Formula	Space group	Case	Functional	Surface formation energy [J/m2]
ZrNb$_{3}$C$_{2}$N$_{2}$(11$\bar{2}$0) surface	P3m1	slab thickness = 4.6 Å	PET-OMat-S (machine-learned potential)	2.5